First-principles data

r²SCAN run on chlorine impurity at the CSL Σ5 (210)[001] symmetric tilt boundary in fcc gold, one solute per 0.76 nm² of boundary area (remark: this method missed its lab check) finished: segregation energy at the most stable site, relative to a substitutional site in bulk Au (negative = favorable segregation) = -0.80 eV